compound & space group & case & theory & remark & energy of substitution [eV] \\
\hline
NbSiC2 & P63mc, #186 & Ga-for-Si substitution, 1 in 8 & r2SCAN & doubtful: it includes the strain energy of another functional's geometry & 0.6 \\
Sc2PBr3 & P4/mmm, #123 & S-for-P substitution, 1 in 4 & PBE & - & -1.8 \\
MoB4 (molybdenum tetraboride) & Immm, #71 & C-for-B substitution, 1 in 20 & PET-MAD-S 1.6 (machine-learned potential) & - & 1.7 \\
6R-CaSi2 & R-3m & Sr substituting for Ca, 1 in 8 & MACE-MPA-0 (machine-learned potential) & - & 0.2 \\
Ta5NbN6 & Pmm2 & O substituting for N (site 3 of 4), 1 in 12 & r2SCAN & - & -0.5 \\
ScLiSn & F-43m, #216 & Pb-for-Li substitution, 1 in 8 & PBE & - & 1.2 \\
SnSi3 & R3m & P substituting for Si (next to 3 Si and 1 Sn), under +3% of biaxial strain in the (0001) plane ({111} on the underlying cubic axes), 1 in 21 & PBEsol & - & 0.3 \\
NbPbS2 & P63/mmc, #194 & I-for-S substitution, 1 in 16 & SevenNet-0 (machine-learned potential) & - & 1.1 \\